First-principles data

crystal & symmetry & functional & result \\
\hline
SrCuBi intermetallic & P6$_3$/mmc, No. 194 & r2SCAN+rVV10 & rms atomic displacement of strontium per Cartesian direction at 298 K 0.105 Å; rms atomic displacement of copper per Cartesian direction at 298 K 0.120 Å; rms atomic displacement of bismuth per Cartesian direction at 298 K 0.097 Å \\
YCuMnTe3 & Cmcm & r2SCAN+rVV10 & rms atomic displacement of yttrium per Cartesian direction at 298 K 0.115 Å; rms atomic displacement of copper per Cartesian direction at 298 K 0.140 Å; rms atomic displacement of manganese per Cartesian direction at 298 K 0.131 Å; rms atomic displacement of tellurium per Cartesian direction at 298 K 0.114 Å \\
calcium titanium oxide (Ca$_2$TiO$_4$) & Fddd, No. 70 & r²SCAN & rms atomic displacement of calcium per Cartesian direction at 298 K 0.086 Å; rms atomic displacement of titanium per Cartesian direction at 298 K 0.074 Å; rms atomic displacement of oxygen per Cartesian direction at 298 K 0.097 Å \\
AgAsGe$_2$Se$_6$ & C2/c, No. 15 & r2SCAN+rVV10 & rms atomic displacement of silver per Cartesian direction at 298 K 0.210 Å; rms atomic displacement of germanium per Cartesian direction at 298 K 0.116 Å; rms atomic displacement of arsenic per Cartesian direction at 298 K 0.136 Å; rms atomic displacement of selenium per Cartesian direction at 298 K 0.135 Å \\